{"compound": "an O vacancy holding one H in amorphous In2O3 (in cells of 150 atoms)", "system": "mean over sites", "method": "HSE06 + transition-state theory with r2SCAN prefactors", "remark": "a learned potential made the glass; not checked against measurements; only 5 of 12 sites gave a value; in r2SCAN it would probably ionise first at some sites", "log10(k/s⁻¹) for the lowest-barrier M–H → hydroxyl conversion at 100 °C, q = +1": 0.0, "log10(k/s⁻¹) for the lowest-barrier M–H → hydroxyl conversion at 250 °C, q = +1": 3.8, "log10(k/s⁻¹) for the lowest-barrier M–H → hydroxyl conversion at 400 °C, q = +1": 6.0}